First-principles data

| Crystal | Symmetry | Case | Functional | Result |
|---|---|---|---|---|
| rhombohedral Mg2Ge2N3Cl3 | R3 | +3.6% (10-10) biaxial strain | PBEsol | lattice constant c 17.89 Å; density 3.557 g/cm³; mean distance to the nearest neighbour 2.111 Å; shortest distance from Mg to its first shell of neighbours 2.125 Å; longest distance from Mg to its first shell of neighbours 2.658 Å; strain normal to the (10-10) plane -1.631 % |
| trigonal Ga2AlAs3 | P3m1 | ordered P3m1 structure with 33% unlike-atom pairs | RPBE | computed band gap 0.6 eV |
| monoclinic Hf2ZrTiO8 | Cm | - | PBEsol | lattice constant a 11.03 Å; lattice constant b 3.938 Å; lattice constant c 7.847 Å; density 6.504 g/cm³; mean distance to the nearest neighbour 1.999 Å; β of the conventional cell 110.9 ° |
| trigonal Sn3C2Ge | P3m1 | - | r²SCAN | formation energy 0.7 eV per atom |